DFT results

DFT (r2SCAN) gives monoclinic Ca2Pt6Ge in C2/m an interband ε2 (0.5 eV) of 47, an interband ε2 (0.75 eV) of 53, an interband ε2 (1 eV) of 44, an interband ε2 (1.25 eV) of 40, an interband ε2 (1.5 eV) of 37 and an interband ε2 (2 eV) of 21.